According to DD-PBE0 on HSE06 geometries, interstitial Fe in 4H-SiC (P63mc) (4H polytype, charge +1, spin 3/2, about C3v symmetry, nucleus: Si with 4 C at 1.88 to 1.90 Å, 3.87 Å from the atom with the most spin, mean of 3 alike) (remark: the isotropic part lacks core polarization) has a Fermi-contact hyperfine coupling a for silicon-29 of -6.03 MHz and a b(²⁹Si) (A∥ = a + 2b) of -0.59 MHz.
At the r²SCAN+rVV10 level, w-Al<sub>0.67</sub>Sc<sub>0.33</sub>N with mutually compensating cation and nitrogen vacancies (2.08% and 2.08% of the respective sublattices) (stress-free, one quasi-random Al31Sc16N47 cell) shows an average Born effective charge of Al perpendicular to the c axis of 2.61 e, a mean c-axis Born effective charge of Al of 2.73 e, an average Born effective charge of Sc perpendicular to the c axis of 3.01 e, a mean c-axis Born effective charge of Sc of 3.35 e, an average Born effective charge of N perpendicular to the c axis of -2.75 e and a mean c-axis Born effective charge of N of -2.94 e.
At the r2SCAN meta-GGA level, the Ni vacancy on Al/Ni-terminated D513 Ni2Al3(11-20) (ideal cut) (remark: this method missed its lab check on pure metals' adatoms; a lower path may exist; this ideal face wouldn't be stable in equilibrium) shows an E<sub>m</sub> (∥ [001]) of 2.04 eV and an E<sub>a</sub> of diffusion ∥ [001], formation energy included, stoichiometric crystal at 300 °C of 2.29 eV.
At the LAK on r²SCAN geometries level, an O atom (bonded to 2 In and 1 Zn at 1.91 to 2.10 Å) in amorphous InGaZnO<sub>4</sub> cooled from the melt at 270 K/ps (defect-free, quenched sample 3) (remark: such values missed their lab check; a learned potential made the glass) shows a C_Q(¹⁷O) of 5.03 MHz.
At the DFT-LDA level, wurtzite-type Al<sub>0.83</sub>Sc<sub>0.17</sub>N with lutetium substituted on 2.08% of the cation sites (stress-free, one quasi-random Al39Sc8LuN48 cell) (remark: the same calculation in r2SCAN+rVV10 missed its lab check) shows an ion-clamped dielectric constant perpendicular to c of 4.99 and an ε∞ (E ∥ c) of 5.22.
At the rev-vdW-DF2 level, pseudomorphic Nb/Al(110) (remark: the same calculation in r2SCAN+rVV10 missed its lab check on wetting) shows a layer 1 addition energy per atom, relative to the equilibrium bulk metal (negative: wets) of 0.91 eV, a layer-resolved formation energy per atom, ML 2, relative to unstrained bulk metal of 0.12 eV, a layer-resolved formation energy per atom, ML 3, relative to unstrained bulk metal of 0.15 eV, a Δγ for the first monolayer, bulk-metal reference of 1.26 J/m² and an energy per atom for the first ML to go subsurface, under the outermost substrate layer of -1.37 eV.
According to ωB97X-D3(BJ), a reaction intermediate (ZrF<sub>4</sub> + SiCl<sub>2</sub> → Zr(SiCl<sub>2</sub>F)F<sub>3</sub>, insertion, gas phase) (singlet, with both the old and the new bonds) has a S − S(separated reactants) at 298 K and 1 bar of -161.2 J/(mol K), a length of the extra zirconium-chlorine bond connecting the two reaction partners of 2.68 angstrom, a Zr-Cl Mayer bond order (extra bond between the reactants) of 0.41 and a net charge of the first reactant fragment from Hirshfeld population analysis of -0.14 e.
At the transition-state theory on r²SCAN+rVV10 level, the etch step (*O)2Si(OH)2 + H2O(g) → (*O)Si(OH)3 + *OH (H2O breaking the Si-O back bond, with a neighbouring group of the surface as the proton's relay) on α-quartz SiO<sub>2</sub>(0001) surface with 9.7 geminal OH groups per nm² (1.44 nm² cell) (remark: this method missed its lab check on barriers; a higher saddle may lie on the way) shows a log10 of the elementary-step rate per free surface site in s⁻¹ from the gas at p = 1 Torr and T = 25 °C of -21.2, a log10 of the elementary-step rate per free surface site in s⁻¹ from the gas at p = 1 Torr and T = 250 °C of -11.6, a log10 of the elementary-step rate per free surface site in s⁻¹ from the gas at p = 1 Torr and T = 600 °C of -6.4, a log10 of the rate constant in s⁻¹ for passage from the adsorbed state through the TS at 25 °C of -19.3, a log10 of the rate constant in s⁻¹ for passage from the adsorbed state through the TS at 250 °C of -6.1 and a log10 of the rate constant in s⁻¹ for passage from the adsorbed state through the TS at 600 °C of 0.9.
At the ωB97X-D3(BJ) level, gaseous MoOCl(OiPr) (name: chloro(isopropoxo)oxomolybdenum) shows a Hirshfeld spin density on Cl of 0.11 and an integrated Hirshfeld spin density on the isopropoxy group of 0.10.
At the LAK on r²SCAN geometries level, a Zn atom (bonded to 4 O; 2.36 Å from the defect) at an O vacancy holding one H (charge -1; as H on metal; the missing O was bonded to 3 Ga; nearest metals Ga at 1.4 Å, In at 2.1 Å, Zn at 2.4 Å, Ga at 3.3 Å and Ga at 3.4 Å) in amorphous In-Ga-Zn oxide (In:Ga:Zn = 1:3:2) (remark: such values missed their lab check; a learned potential made the glass; metals trap two of the electrons, and in HSE06 such forms are almost never as stable as charge +1) shows a ⁶⁷Zn quadrupolar coupling constant C_Q of -18.5 MHz.
At the r²SCAN+rVV10 level, Pbcn-phase HfO<sub>2</sub> with Al substituting 18.8% of the cations, compensated by O vacancies at 4.69% of O sites (stress-free, one quasi-random Hf26Al6O61 cell) (remark: not checked against measurements) shows a shortest lattice parameter of the pseudocubic cell of 4.853 angstrom, a second-longest pseudocubic lattice parameter of 5.124 angstrom and a longest pseudocubic lattice constant of 5.590 angstrom.
According to HISS, an O vacancy with added N near the interface of amorphous SiO2 on amorphous InGaZnO4 (model 2) (3.2 Å into the amorphous InGaZnO4 from interface 1) (remark: one site in one model; the same calculation in HSE06 missed its lab check) has a (+1/-1) charge transition level above the VBM of amorphous InGaZnO<sub>4</sub> of 1.68 eV.
At the PBE0-D3(BJ)/SMD//B3LYP-D4 level, the oxidation of the Ga–P bond in the GaP cluster model GaCl<sub>2</sub>(H<sub>2</sub>O)-PH<sub>2</sub> by Br<sub>2</sub> in aqueous solution (3 further explicit waters, etchant at 1 mol/L, multistep oxidation) (remark: this method missed its lab check; the metal has fewer neighbors than in many solids, so may react far more easily than its film; the metal may hold too few waters; ωB97M-V's barriers on metals are below measured ones) shows a Gibbs free energy barrier at 25 °C (largest rise from the reactants or any preceding minimum) of 21.7 kJ mol⁻¹ and a base-10 logarithm of the per-bond Eyring rate in s⁻¹ at 25 °C and an etchant concentration of 1 mol L⁻¹ of 9.0.
According to scalar-relativistic r²SCAN, the Ta + Au system (two neutral atoms in free space) (lowest electronic state found, head-on collision, by centre-of-mass energy) (remark: not checked against measurements; lacks spin-orbit coupling, which matters here) has a r<sub>min</sub>(E = 1 eV) of 1.934 angstrom, a r<sub>min</sub>(E = 3 eV) of 1.857 angstrom, a r<sub>min</sub>(E = 10 eV) of 1.696 angstrom, a r<sub>min</sub>(E = 30 eV) of 1.488 angstrom, a r<sub>min</sub>(E = 100 eV) of 1.234 angstrom and a r<sub>min</sub>(E = 300 eV) of 1.003 angstrom.
At the ωB97X-D3(BJ) level, gaseous triaz (name: the neutral radical of the 1,3-diisopropyltriazenido ligand) shows a vibrational zero-point energy of 5.510 eV.
At the rev-vdW-DF2 level, the step in which adsorbed MoO<sub>2</sub>Br<sub>2</sub> and adsorbed Zn react to give adsorbed MoO<sub>2</sub>Br and adsorbed ZnBr on Mo(110) (remark: this method missed its lab check; only an estimate, as no saddle converged) shows an activation barrier with respect to the separately adsorbed reactants of 1.38 eV.
At the r²SCAN+rVV10 level, polar orthorhombic (Pca21) Hf0.5Zr0.5O2 with La on 6.25% of the cation sites and compensating vacancies on 1.56% of the O sites ((111) film at -2% biaxial strain, one quasi-random Hf15Zr15La2O63 cell) shows an effective coordination number of La of 6.6, a mean La bond length of 2.386 angstrom, an effective coordination number of Hf of 6.7, a mean Hf bond length of 2.119 angstrom, an effective coordination number of Zr of 6.5 and a mean Zr bond length of 2.126 angstrom.
According to r2SCAN meta-GGA, a Zn atom (bonded to 4 O; 3.49 Å from the defect) at an O vacancy holding one H (charge +1; as H on metal; the missing O was bonded to 3 In; nearest metals In at 2.1 Å, In at 2.3 Å, In at 2.6 Å, In at 2.9 Å and In at 3.3 Å) in amorphous multicomponent oxide with In, Ga and Zn cations in a mole ratio of 5:1:6 (remark: such values missed their lab check; a learned potential made the glass) has a ⁶⁷Zn quadrupolar coupling constant C_Q of -12.4 MHz and an EFG tensor asymmetry of 0.37.
At the HISS level, a V_O+2H complex in a-InZnO (In:Zn = 1:5) (mean over sites) (remark: a learned potential made the glass; not checked against measurements) shows a ΔE<sub>fill</sub> per H from H<sub>2</sub> gas, empty vacancy q = 0, filled vacancy q = 0, E<sub>F</sub> at CBM (negative = energetically favourable) of -0.20 eV and a ΔE<sub>fill</sub> per H from H<sub>2</sub> gas, empty vacancy q = +2, filled vacancy q = 0, E<sub>F</sub> at CBM (negative = energetically favourable) of -0.33 eV.
At the r²SCAN+rVV10 level, ClF<sub>3</sub> on substrate-free graphene (coverage 0.77 per nm², intact) shows a net atoms-in-molecules (Bader) charge on the adsorbate of -0.16 e and an adsorbate-induced work-function shift, Δφ of 0.94 eV.
At the harmonic transition-state theory on RPBE//rev-vdW-DF2 level, the cleavage of adsorbed SiH<sub>3</sub>OCH(CH<sub>2</sub>N(CH<sub>3</sub>)<sub>2</sub>)(CH<sub>3</sub>) into surface-bound 1-dimethylamino-2-propoxide and SiH<sub>3</sub> fragments on Ni/Si-terminated NiSi(111) (dmap: 1-dimethylamino-2-propoxide) (remark: the path may rise further; it probably has a faster way to split; only an estimate, as no saddle converged) shows a log10 of the reverse reaction rate per site in s⁻¹ at unit coverages and 300 °C of -6.7 and a log10 of the fraction of gas-phase collisions with the surface that lead to reaction at 300 °C of -17.8.
At the r²SCAN+rVV10 level, polar orthorhombic (Pca21) HfO2 with Al on 6.25% of the cation sites and compensating vacancies on 1.56% of the O sites, with the dopants filling adjacent cation planes in turn, normal to the polar phase's b axis (stress-free, Hf30Al2O63 cell, uniform polarization reversal through the tetragonal structure) (remark: this method missed its lab check; real films switch at far lower fields) shows an ideal coercive field from the steepest point of the switching energy profile, forward of 11.0 MV/cm and an E<sub>c</sub>,int from the path's maximum slope, backward direction of 6.6 MV/cm.
According to r²SCAN+rVV10, the reaction HfI4 → HfI3* + I* at a full inhibitor layer of ethanol (bound by EtOH → C2H5O* + ½ H2; 5.7 per nm²), less one molecule per cell, on pristine Ru(0001) (1.57 nm² cell) (remark: not checked against measurements; the inhibitors move aside, over an unknown barrier; the top may be a constrained point on the way into the layer) has a transition-state level, with the zero of energy at the separated reactants of -0.52 eV and an increase in TS energy caused by the inhibitor, relative to the uninhibited surface, each at its best site of 5.06 eV.
At the B2GP-PLYP-D3(BJ)//ωB97X-D3(BJ) level, the gas-phase dissociative electron attachment e⁻ + Si(OEt)2 → Si(OEt) + OEt⁻ (remark: not checked against measurements) shows a thermodynamic threshold (T = 0 K) of 3.14 eV.